When the intermediate in the aqueous cleavage of the Ta-O bond of TaO(OH)2-OTaO(OH)2 (a cluster model of Ta2O5) by HBr (3 further explicit waters, etchant at 1 mol/L, its parts already together, a path on which the metal first binds the new group; at this point: with the bond whole and a new group other than water on the metal) is calculated with ωB97M-V/SMD//B3LYP-D4, the Ta-O Wiberg bond order (bond to the leaving group) is 0.47, the intrinsic atomic orbital charge on the central Ta is 1.81 e, the intrinsic atomic orbital charge on the leaving O is -0.81 e and the Ta-Br Wiberg bond order (new bond) is 0.57.